DFT results

crystal; space group; system; method; result; measured
L10 FePd; -; -; MACE-MPA-0 (machine-learned potential); volume per atom 14 A^3/atom; -
CuAu-I-type MnPt; -; -; AM05; "average DOS within approximately ±0.4 eV of the Fermi level 0.555 states/eV per atom; maximum local spin moment 3.553 μB"; ordered moment = 4.3 μB (tetragonal, for Mn, 290 K)
MnNi3Se2S2; No. 35; same cell size and shape as CoNi3Se2S2; MS1; average DOS within approximately ±0.2 eV of the Fermi level 0.614 states/eV per atom; -
LiNbIrAl; No. 93; -; r²SCAN; computed VBM–CBM gap 0.0 eV; -